Simulation summary

Calculations on Mg5S4Se [I-4m2] with r2SCAN meta-GGA yield a V/N of 23 A^3/atom. With LAK, we obtain for cubic Rb₂SnBr₆ (pressure: 1 GPa) a V/N of 33 A^3/atom. Calculations on AlB₂N₂P [P6̄m2, hexagonal] (pressure: 1 GPa) with DFT-LDA yield a V/N of 12 A^3/atom. Calculations on Bi2SbTe3 [P3m1] (-1% biaxial strain in the (0001) plane) with PBE+D3(BJ) yield a V/N of 32 A^3/atom.